First-principles data

OH-terminated α-cristobalite SiO₂(101), 4.9 single SiOH/nm², reaction O-Ni(EtCp)* + H2O → O-Ni(OH)* + EtCpH (co-reactant's ligand exchange; following O-H* + Ni(EtCp)2 → O-Ni(EtCp)* + EtCpH; the grafted Ni is bonded to one O and one OH of the surface), surface supercell of 1.63 nm² | r²SCAN+rVV10 (remark: this method missed its lab check on barriers; a lower path may exist) | energy barrier measured from the adsorbed state 1.17 eV | TS energy vs. separated reactants 0.32 eV | reverse barrier from the adsorbed products 0.34 eV | overall activation energy, largest rise from any state to a later one, with desorption included 1.75 eV